Simulation summary

isolated Cu adatom at an Ge-alloyed B-type step edge on Cu(111) (Ge in alternate edge sites) by transition-state theory on PBEsol with r²SCAN+rVV10's prefactor (remark: the same calculation in r2SCAN+rVV10 missed its lab check on barriers; the added element's arrangement is assumed) => rate per path of descending the step by a hop (25 °C) 110000 s⁻¹, rate per path of descending the step by a hop (100 °C) 3.3e+06 s⁻¹, rate per path of descending the step by a hop (250 °C) 1.5e+08 s⁻¹, rate per path of descending the step by a hop (400 °C) 1.3e+09 s⁻¹